Computed values

| crystal | symmetry | functional | theoretical band gap [eV] |
|---|---|---|---|
| Ge1 N2 Ni1 | P63/mmc, No. 194 | DFT-PBEsol | 0.00 |
| Mo3 Te8 W1 | P-6m2, No. 187 | r2SCAN+rVV10 | 1.09 |